With RPBE on r2SCAN geometries, we obtain for Sn on Ti's site in amorphous Ti42C17N41 (mean over sites) (remark: not checked against measurements; a learned potential made the glass; some hops end in hardly any well; sites were chosen for an easy hop of the host's atom) a vacancy exchange barrier with a neighboring Ti vacancy of 0.71 eV.